Simulation summary

| compound | space group | theory | result |
|---|---|---|---|
| Y2CuFeO6 | P21/c | r2SCAN+U | DOS effective mass md* of the conduction band 5.0 m0; conduction-band effective DOS at 300 K 2.8e+20 cm^-3; energy distance to the next-lowest conduction band with the same spin orientation 0.00 eV; separation between the spin-up and spin-down conduction band minima 1.47 eV; valence-band hole effective mass 1.2 m0; hole DOS effective mass 0.85 m0 |
| Cs4TeSe | P4/mmm | r2SCAN+rVV10 | DOS effective mass md* of the conduction band 0.34 m0; conduction-band effective DOS at 300 K 5.1e+18 cm^-3; energy distance from the lowest conduction band to the next 0.49 eV; valence-band hole effective mass 2.7 m0; hole DOS effective mass 5.2 m0; effective density of states in the valence band at 300 K 3e+20 cm^-3 |